Calculated properties

r2SCAN predicts that orthorhombic La2ZnO4 (space group Pnma) has an ε∞ (r2SCAN) of 3.88.
r2SCAN predicts that monoclinic Cd2Ge2As3P (space group C2) has an ε∞ (r2SCAN) of 13.26.
r2SCAN predicts that rock-salt strontium oxide has an ε∞ (r2SCAN) of 3.52. In experiments on it, the electronic permittivity is 3.3 (rock salt).
r2SCAN gives tetragonal CuGa3As2Se2 (space group P-4m2) an ε∞ (r2SCAN) of 11.48.
r2SCAN gives monoclinic CuCdAlTe3 (space group Cm) an ε∞ (r2SCAN) of 8.44.
r2SCAN predicts that tetragonal CuGa3P2Te2 (space group P-4m2) has an ε∞ (r2SCAN) of 10.76.
r2SCAN gives tetragonal Ag2InGaTe4 (space group I-4) an ε∞ (r2SCAN) of 9.87.
r2SCAN predicts that wülfingite (zinc hydroxide) has an ε∞ (r2SCAN) of 2.60.
r2SCAN predicts that BaZnAsF (space group P4/nmm) has an ε∞ (r2SCAN) of 6.95.
r2SCAN gives orthorhombic CsLaCdSe3 (space group Cmcm) an ε∞ (r2SCAN) of 4.96.
r2SCAN predicts that CaSc2Te4 (space group Pnma) has an ε∞ (r2SCAN) of 10.03.
r2SCAN gives Ba3MgTaNbO9 (space group P3m1) an ε∞ (r2SCAN) of 4.37.